Simulation summary

| crystal | method | remark | log10 of the forward rate constant in s⁻¹ at 200 °C | log10 of the forward rate constant in s⁻¹ at 300 °C | log10 of the forward rate constant in s⁻¹ at 400 °C | common logarithm of the rate constant of the back reaction in s⁻¹ per site, at 300 °C and unit coverages |
|---|---|---|---|---|---|---|
| *CH₃CH₂CH₂C → *CH₂CH₂CH₂C + *H over Ru(0001) | harmonic transition-state theory on rev-vdW-DF2 | this method missed its lab check on barriers | 6.3 | 7.3 | 8.0 | 4.6 |